{"formula": "InGa2Al3P6", "sg": "#115", "case": "neutral gallium interstitial, 24 atoms per supercell, pure elements as reference", "xc": "DFT-r2SCAN", "E_f [eV]": 3.51}
{"formula": "ordered GaAs0.125Sb0.875", "sg": "#3", "case": "neutral antimony-on-gallium antisite (site 2 of 4), 32 atoms per supercell, pure elements as reference", "xc": "DFT-r2SCAN", "E_f [eV]": 2.16}
{"formula": "LaNi6Cu6", "sg": "#12", "case": "neutral missing copper atom (site 3 of 3), 26 atoms per supercell, pure elements as reference", "xc": "DFT-PBEsol", "E_f [eV]": 1.20}
{"formula": "Zr4CN3", "sg": "#2", "case": "neutral missing zirconium atom (site 5 of 5), 32 atoms per supercell, pure elements as reference", "xc": "DFT-r2SCAN", "E_f [eV]": 3.02}
{"formula": "SnSSe", "sg": "#156", "case": "neutral selenium-on-sulfur antisite (site 3 of 4), 36 atoms per supercell, pure elements as reference", "xc": "PBEsol+D3", "remark": "doubtful: it includes the strain energy of another functional's geometry", "E_f [eV]": 0.18}
{"formula": "YPtAuIn", "sg": "#216", "case": "neutral platinum-on-yttrium antisite, 32 atoms per supercell, pure elements as reference", "xc": "SCAN+rVV10", "remark": "doubtful: it includes the strain energy of another functional's geometry", "E_f [eV]": 3.29}
{"formula": "Na2SVO4F3", "sg": "#2", "case": "neutral missing sodium atom (next to 2 F and 5 O), 44 atoms per supercell, pure elements as reference", "xc": "DFT-HSE06", "remark": "doubtful: it includes the strain energy of another functional's geometry", "E_f [eV]": 4.59}
{"formula": "Mg2RhIn3", "sg": "#51", "case": "neutral missing magnesium atom (10-fold site), 24 atoms per supercell, pure elements as reference", "xc": "DFT-HSE06", "remark": "doubtful: it includes the strain energy of another functional's geometry", "E_f [eV]": 1.33}